DFT results

Ba2 O5 W1 [Pnma, orthorhombic]
functional: derived from the study of a defect (r2SCAN, against HSE06's band edges), and from the study of self-trapping (r2SCAN, with the carrier's self-interaction removed)
energy to replace an electron hole with H⁺: -1.19 eV

Cd2Be3Se4S [P1], (4-30) surface
functional: r2SCAN+rVV10
surface energy σ: 0.5 J/m^2

Ti4WB2HTe [I4/mcm]
functional: r2SCAN meta-GGA
crystallographic density Dx: 7.72 g/cm3
crystal binding energy relative to isolated atoms: 5.53 eV per atom
DOS(EF): 0.278 per eV per atom

Al1 Cu3 Ni2 Pt8 Zn2 (101) [P4/mmm, tetragonal]
functional: r2SCAN meta-GGA
remark: on the NiPt4CuZnAl side of (101), O next to Al and Cu, H to Pt
final-state energy for H2O dissociation onto adjacent sites (r2SCAN): -0.85 eV

Mg7 Mo16 O56 Ru1 [P1, triclinic]
functional: HSE06 hybrid DFT
calculated direct band gap: 2.51 eV
bandgap calculated with spin–orbit coupling (SOC): 2.48 eV
crystallographic density Dx: 3.43 g/cm3
energy above the convex hull of competing phases: 39 meV per atom

Bi3 C4 Ti7 (001) [Immm, orthorhombic]
functional: DFT (PBEsol)
work function Φ: 4.4 eV

Cu29 Se16 [P1, triclinic]
functional: r2SCAN meta-GGA
bulk modulus B0: 28 GPa

α-quartz GeO2 [P3121], ion: O, by: vacancy, directions: 3
functional: a learned potential (on structures that it relaxed and DFT didn't)
MLIP migration energy for three-dimensional vacancy-mediated O diffusion: 2.49 eV